Calculated properties

formula, symmetry, theory, remark, result
ordered Sc0.5Al0.5N, "P3m1, #156", AM05, -, effective mass of electrons 0.30 m0
SiS2 (silicon(IV) sulfide), "P6_3/mmc, #194", DFT (LDA), doubtful: it includes the strain energy of another functional's geometry, energy relative to the Ibam phase 437.2 meV atom⁻¹